DFT results

1. B2 uranium antimonide, P_{Sb} defect, 1 in 16: LDA average DOS within approximately ±0.4 eV of the Fermi level 2.789 states/eV per atom, spin polarization near the Fermi level 69.47 %, total magnetization of the cell 40.26 μ_B, maximum atom-resolved spin moment 2.146 μ_B
2. PuPt5 (F-43m): r²SCAN (remark: not the ground state) average DOS within approximately ±0.4 eV of the Fermi level 1.226 states/eV per atom, spin polarization near the Fermi level 44.63 %, maximum atom-resolved spin moment 4.570 μ_B
3. Ba5Ge2Bi (Fmmm): r2SCAN+SOC average DOS within approximately ±0.4 eV of the Fermi level 0.433 states/eV per atom
4. ScZrCu10 (Pmmm): AM05 average DOS within approximately ±0.4 eV of the Fermi level 0.655 states/eV per atom
5. Sc12ZrIn3 (P4/mmm), Zn_{In} defect (site 2 of 2), 1 in 6: r²SCAN average DOS within approximately ±0.4 eV of the Fermi level 1.314 states/eV per atom
6. In2AlSb3 (P1), Zn_{Al} defect, 1 in 6: LDA average DOS within approximately ±0.4 eV of the Fermi level 0.397 states/eV per atom
7. La2Ru3Ni (R-3m), Hf_{La} defect, 1 in 8: optB88-vdW average DOS within approximately ±0.4 eV of the Fermi level 0.957 states/eV per atom
8. 1T-NbS2 (P-3m1): optB88-vdW average DOS within approximately ±0.4 eV of the Fermi level 0.538 states/eV per atom
9. GeSbTe3, S substituting for Te (next to 1 Ge and 2 Sb) in a sheet, 4.17% S: HISS average DOS within approximately ±0.4 eV of the Fermi level 0.406 states/eV per atom
10. AgIn (P6/mmm), Li_{Ag} defect, 1 in 18: GGA-PBEsol average DOS within approximately ±0.4 eV of the Fermi level 0.357 states/eV per atom
11. HfTaS2Se2 (C2/m), Br_{S} defect, 1 in 12: r2SCAN+SOC average DOS within approximately ±0.4 eV of the Fermi level 0.299 states/eV per atom
12. ScHf2ZrN4 (P2/m), v_{Sc}^{×} defect, 32-atom cell: GGA-PBEsol average DOS within approximately ±0.4 eV of the Fermi level 0.247 states/eV per atom